Within DFT-LDA, orthorhombic Al8Co3Cu4Rh (Imm2) (remark: doubtful: it includes the strain energy of another functional's geometry) is found to have a mixing energy relative to RhCuAl2 and CoCuAl2 in the Cmme structure of 5.355 meV per atom.